Formula & Symmetry & Case & Functional & Remark & Result \\
\hline
Mo4Nb & I4/m & on the lattice of Mo4Cr & TM & - & DOS within ~0.2 eV of EF 0.500 states/eV per atom \\
trigonal Zn2BeSe2Te & P3m1 & - & DFT-PBEsol & - & effective mass of electrons 0.12 m_0 \\
orthorhombic TiTe3Se & Ama2 & - & DFT-HSE06 & - & DOS within ~0.2 eV of EF 0.125 states/eV per atom; isotropic shear modulus μ (Hill approximation) 25.95 GPa; VRH-averaged elastic modulus E 62.76 GPa; Poisson's ratio νH in the Hill approximation 0.209; longitudinal sound velocity vl (polycrystalline) 3.397 km/s; transverse sound velocity vt of the polycrystalline aggregate 2.060 km/s \\
cubic TaPb2ScO6 & - & external pressure of 6 GPa & DFT-PBEsol & - & V/N 12.9 Å^3/atom \\
cubic Pt3NiSi8 & Pm-3m & biaxially strained by +1.2% in the (110) plane & DFT-r2SCAN & - & D_calc 7.815 g cm⁻³; ⟨dNN⟩ 2.408 angstrom; min. Ni–1NN distance 2.381 angstrom; maximum first-shell bond length around nickel 2.382 angstrom; perpendicular strain ε⊥ along the (110) normal -1.600 % \\
Pb3Ge5Se2Te6 & Cm & +1% uniaxial strain along [100] & PET-OMat-S (machine-learned potential) & - & V/N 30.4 Å^3/atom \\
Ti2PSn & P63/mmc & - & vdW-DF2 & - & DOS within ~0.2 eV of EF 0.992 states/eV per atom; isotropic shear modulus μ (Hill approximation) 37.60 GPa; VRH-averaged elastic modulus E 98.48 GPa; elastic tensor component C11 112.6 GPa; elastic tensor component C12 70.17 GPa; elastic tensor component C13 69.15 GPa \\
tetragonal TaCs2OI5 & I4mm & - & WC & - & hole effective mass mh* harmonically averaged over directions 0.905 m_0 \\
rhombohedral sodium bismuth titanate & R3 & biaxially strained by -2.4% in the (0001) plane & PET-OMAD-S (machine-learned potential) & - & V/N 11.3 Å^3/atom \\
WPd4 & I4/m & - & DFT-PBEsol & doubtful: the average over energy may be far from the value at the Fermi level itself, and can even change the other way & DOS within ~0.2 eV of EF 0.751 states/eV per atom \\
triclinic gallium tantalate & P1 & - & AM05 & doubtful: it includes the strain energy of another functional's geometry & ΔHf -2.43 eV atom⁻¹ \\
CsCrV2O7 & P2/c & - & DFT-r2SCAN & - & net magnetization 0.27 μ_B/atom \\